DFT results

Calculations on SnSi5C2Ge4 [#6] (-1.5% biaxial strain in the (001) plane) with WC yield an average DOS within approximately ±0.4 eV of the Fermi level of 0.202 states/eV per atom.